Computed values

r2SCAN+rVV10 run on tetragonal Mg2STe(102) [I-42d] finished: ionization potential = 6.02 eV
DFT (r2SCAN) run on monoclinic GaLiN3Nb(101) [P2_1] finished: ionization potential = 5.68 eV
DFT (r2SCAN) run on orthorhombic BiLiS2(001) [Pnma] finished: ionization potential = 5.74 eV
DFT (r2SCAN) run on orthorhombic Be3Te4Zn(230) [Pmn2_1] finished: ionization potential = 5.55 eV
r2SCAN+rVV10 run on tetragonal AgRbSe2(100) [P4/mbm] finished: ionization potential = 5.62 eV
r2SCAN+rVV10 run on GeTe [Pnma], (100) surface finished: ionization potential = 4.51 eV
r2SCAN+rVV10 run on monoclinic Li2Sn(OH)6·2H2O(010) [P2_1/c] finished: ionization potential = 6.54 eV
DFT (r2SCAN) run on hexagonal HfO9Si3Tl2(10-10) [P6_3/m] finished: ionization potential = 6.52 eV
r2SCAN+rVV10 run on K3CuO2F2 [Immm], (107) surface finished: ionization potential = 3.49 eV
r2SCAN+rVV10 run on orthorhombic Ga5P3Se3(010) [Pmc2_1] finished: ionization potential = 5.67 eV
DFT (r2SCAN) run on Au2SbAsTe2 [P21/c], (110) surface finished: ionization potential = 4.95 eV
r2SCAN+rVV10 run on orthorhombic trifluorosulfonium tetrafluoroborate ((SF3)(BF4)) [Pnma], (211) face finished: ionization potential = 8.63 eV